When a Tc-on-Al substitution (TcAl) in alpha-Al2O3 (charge 0, spin 1, about C1 symmetry) is calculated with PBEsol on HSE06 geometries, the sum of Al atomic spin populations is 0.04 electrons, the sum of O atomic spin populations is 0.40 electrons and the sum of Tc atomic spin populations is 1.55 electrons. When Ca on Al's site next to a vacancy of N in wurtzite AlN (P63mc) (charge -1, spin 1/2, about C1 symmetry) is calculated with DD-PBE0 on HSE06 geometries, the sum of Al atomic spin populations is 0.61 electrons, the sum of Ca atomic spin populations is 0.14 electrons and the sum of N atomic spin populations is 0.25 electrons.